Simulation summary

We ran r²SCAN+rVV10 on the reaction Ta(NMe2)5 → C10H29N5Ta* + H* (by C-H scission; Ta(NMe2)5 = pentakis(dimethylamido)tantalum) at a full inhibitor layer of acetic acid (bound by AcOH → C2H3O2* + ½ H2; 7.6 per nm²), less one molecule per cell, on clean Ru(0001) (1.57 nm² cell) (remark: not checked against measurements) and found that its transition-state energy relative to the separated reactants is 1.26 eV, its reaction barrier from the adsorbed state is 1.87 eV and its transition-state energy difference between the inhibited and uninhibited surfaces (inhibited − uninhibited, each at its best site) is 3.40 eV.
We ran rev-vdW-DF2 on r²SCAN+rVV10 geometries on the reaction Si-N + NH3 → Si-NH2 + H-N of one molecule with one Si-N bond in a-Si₃N₄ (at one 1.8 Å bond picked for a low transition state, with the attacked Si bonded to 4 N, and the leaving N to 3 Si at angles of 114° and 115° to the bond) (remark: barely checked against measurements; a learned potential made the glass; other bonds change too; probably about 0.2 eV too low, to judge by coupled cluster on molecules; the attacked bond doesn't fully break) and found that its reaction barrier measured from the free molecule and the empty glass is 0.94 eV.
When the reaction SiH4 → SiH3* + H* on a-Al₂O₃ with a surface OH coverage of 7.2 per nm² (1.11 nm² cell) is calculated with ωB97M-V//r²SCAN+rVV10 (remark: r2SCAN+rVV10 missed its lab check on barriers; one patch of a glass that a learned potential made; the slab has a lower form), the transition-state energy relative to the separated reactants is 0.59 eV.
We ran optB88-vdW//r²SCAN+rVV10 on the reaction MoCl5 → MoCl5* (between the inhibitors) at a full inhibitor layer of butanal (bound by butanal → C4H7O* + ½ H2; 5.9 per nm²) on clean Mo(110) (1.54 nm² cell) (remark: not checked against measurements; the inhibitors move aside, over an unknown barrier; the top may be a constrained point on the way into the layer) and found that its transition-state energy relative to the separated reactants is -0.57 eV.
We ran rev-vdW-DF2//r²SCAN+rVV10 on the reaction [C4H9O3P]H* + Ru(EtCp)2 → [C4H9O3P]Ru(EtCp)* + EtCpH (Ru(EtCp)2 = bis(ethylcyclopentadienyl)ruthenium) at a full inhibitor layer of butylphosphonic acid (bound by BuPO3H2 → PC4H10O3* + ½ H2; 5.6 per nm²) on bare TiN(100) (1.78 nm² cell) (remark: not checked against measurements; from a constrained structure, not a true saddle) and found that its transition-state energy relative to the separated reactants is 9.11 eV.
When the reaction O-[C5H13O2Si]* + MoO2Cl2 → O-MoOCl2(O[C5H13O2Si])* at a full inhibitor layer of trimethoxy(propyl)silane (bound by Si(nPr)(OMe)3 + H* → SiC5H13O2* + CH4O; 2.3 per nm²) on hydroxylated m-ZrO₂(1̄11) with 4.5 × 10¹⁴ bridging OH/cm² (1.33 nm² cell) is calculated with r²SCAN+rVV10 (remark: not checked against measurements; from a constrained structure, not a true saddle; the true top may be higher), the transition-state energy relative to the separated reactants is 0.41 eV and the reaction barrier from the adsorbed state is 0.77 eV.
We ran rev-vdW-DF2//r²SCAN+rVV10 on the reaction [C4H9S]* + HfCp(NMe2)3 → NMe2* + [C4H9S]Hf(C5H5)(NMe2)2* (HfCp(NMe2)3 = (cyclopentadienyl)tris(dimethylamido)hafnium) at a full inhibitor layer of diethyl sulfide (bound by Et2S → C4H9S* + ½ H2; 2.7 per nm²), less one molecule per cell, on bare Cu(111) (1.48 nm² cell) (remark: not checked against measurements; an unconfirmed saddle) and found that its transition-state energy relative to the separated reactants is 1.33 eV and its reaction barrier from the adsorbed state is 2.13 eV.
When the reaction HfCp(NMe2)3 → Hf(C5H5)(NMe2)2* + NMe2* (HfCp(NMe2)3 = (cyclopentadienyl)tris(dimethylamido)hafnium) at a full inhibitor layer of butanoic acid (bound by nPrCOOH → C4H7O* + O* + ½ H2; 4.0 per nm²) on clean W(110) (1.48 nm² cell) is calculated with r²SCAN+rVV10 (remark: not checked against measurements; from a constrained structure, not a true saddle), the transition-state energy relative to the separated reactants is 2.52 eV, the reaction barrier from the adsorbed state is 3.55 eV and the transition-state energy difference between the inhibited and uninhibited surfaces (inhibited − uninhibited, each at its best site) is 5.48 eV.